Q: What does PBEsol give for the band of the bend of OH bonded to two Al (mixed with the rock of CH3 bonded to Si; the lower in wavenumber of 2 such; 3 modes per cell) at the reacting site before the step O-SiMe3* + ZnEt2 → O-ZnEt* + SiMe3Et (earlier: SiMe3(NMe2) binds at O-H and loses NMe2 as HNMe2) on hydroxylated α-Al2O3(0001) surface with 15.3 bridging OH groups per nm² (cell covering 1.4 square nanometres) (remark: not checked against measurements; rough, from few k-points)?
A: The infrared intensity per cell, sum of the two in-plane polarizations is 520 km/mol.

Q: What does PBEsol give for a SrZrO3–BaZrO3 perovskite superlattice with (111) orientation (repeat unit of 3 then 1 cation planes, zero applied stress, P21 symmetry, axes a ≤ b ≤ c of the pseudocubic cell) (remark: not checked against measurements; the cell is polar, so this may be a frozen ferroelectric's response)?
A: The ionic polarization P_ion (nominal charges) is 1.4 μC/cm².

Task: estimate the HISS result for the C self-interstitial complexed with the C self-interstitial (C_i–C_i) in 4H-silicon carbide (space group P63mc) (N↑ − N↓ equivalent to 0 μB at q = +2 and 1 μB at q = +1) (remark: from an extrapolated curve; such barriers missed their lab check, and real ones can be far lower).
Answer: ΔE_b for electron capture, q = +2 (classical, from potential energy curves along the configuration coordinate) 1.47 eV

Task: estimate the ωB97M-V//ωB97X-D3(BJ) result for NbBr5 + SiH(CH3)3 → NbHBr4 + SiBr(CH3)3 (gas-phase ligand exchange).
Answer: quantum tunnelling correction factor at 100 °C from the Eckart model for the highest transition state 1, quantum tunnelling correction factor at 200 °C from the Eckart model for the highest transition state 1, quantum tunnelling correction factor at 300 °C from the Eckart model for the highest transition state 1 and quantum tunnelling correction factor at 400 °C from the Eckart model for the highest transition state 1

Q: What does r2SCAN give for (111) cleavage of NiGa (space group Pm-3m) (interlayer spacing 0.83 Å at the cut, Ga termination on one face and Ni on the other)?
A: The unrelaxed separation energy at an opening displacement of 1.05 Å is 1.840 J m⁻², the unrelaxed separation energy at an opening displacement of 1.4 Å is 2.402 J m⁻², the unrelaxed separation energy at an opening displacement of 1.9 Å is 2.960 J m⁻², the unrelaxed separation energy at an opening displacement of 2.6 Å is 3.357 J m⁻², the unrelaxed separation energy at an opening displacement of 3.6 Å is 3.578 J m⁻² and the unrelaxed W_sep at large separation is 3.667 J m⁻².

Q: What does binary-encounter-Bethe (BEB) theory on G0W0 levels//ωB97X-D3(BJ) give for gaseous NiHI (name: hydridoiodonickel) (remark: not checked against measurements)?
A: The Maxwellian EII rate coefficient at kT_e = 2 eV is 4.6e-16 m³/s, the Maxwellian EII rate coefficient at kT_e = 3 eV is 3.3e-15 m³/s, the Maxwellian EII rate coefficient at kT_e = 5 eV is 1.8e-14 m³/s and the Maxwellian EII rate coefficient at kT_e = 10 eV is 7.9e-14 m³/s.

Task: estimate the PW6B95-D3(BJ)//ωB97X-D3(BJ) result for gas-phase abstraction from Si(CH3)4 by atomic hydrogen to form Si(CH2)(CH3)3 and H2.
Answer: enthalpy change from reactants to products at 298 K -9.1 kJ/mol

Task: estimate the DD-RSH-CAM result for Pt at the Zn position (Pt_Zn) in ZnTe (zinc telluride) (space group F-43m).
Answer: emission linewidth at 300 K for electron capture by the 0 charge state 0.25 eV

Task: estimate the PBE0-D3(BJ)/SMD//B3LYP-D4 result for the aqueous cleavage of the Si-Si bond of Si(OH)3-SiH2CH3 (a cluster model of carbon-doped silicon) by HF (explicit solvation by 3 further H2O, 1 mol dm⁻³ etchant, by an associative mechanism) (remark: this method missed its lab check).
Answer: Gibbs free energy of association of the separated reactants into the reactant complex at 25 °C 14.1 kJ/mol, G_rel of the 1st TS (forming Si–F bond, 25 °C, zero at separated reactants) 60.0 kJ/mol, relative Gibbs energy of the intermediate adduct (25 °C, separated reactants taken as zero) 53.1 kJ/mol, TS2 free energy relative to the sum of the isolated reactants (Si-Si breaking, transfer of 3 H, T = 25 °C) 103.0 kJ/mol and Gibbs free energy of the product complex relative to the separated reactants at 25 °C -99.2 kJ/mol

Q: What does r2SCAN give for Ta diffusing by the vacancy mechanism in OsAl (space group Pm-3m) (substitutional on the Al site, paired with an Al vacancy, chemical potentials limited by the elemental phases or spontaneous vacancy formation, competing compounds neglected) (remark: this method missed its lab check; diffusion in real samples may be far faster)?
A: The E_a for diffusion, equilibrium c_v, Os-rich is 7.44 eV and the E_a for diffusion, equilibrium c_v, Al-rich is 8.33 eV.

Q: What does r2SCAN on HSE06 geometries give for Zr at the Si position complexed with Zr at the Si position (Zr_Si–Zr_Si) in α-quartz silica (charge +1, spin 1/2, about C1 symmetry, nucleus: Si with 4 O at 1.59 to 1.63 Å, 3.5 Å from the atom with the most spin) (remark: the isotropic part lacks core polarization)?
A: The ²⁹Si isotropic hyperfine coupling constant is 4.36 MHz and the anisotropic HF interaction constant b for ²⁹Si (defined by A∥ = a + 2b) is -0.40 MHz.

Task: estimate the DD-PBE0 result for interstitial H in amorphous In-Ga-Zn oxide (In:Ga:Zn = 10:1:1) (mean over samples, Fermi level at the conduction band minimum, against ½H2) (remark: a learned potential made the glass; the activation energy is too high, to judge by measurements).
Answer: sum of the lowest formation energy and the long-range migration barrier, charge +1 0.02 eV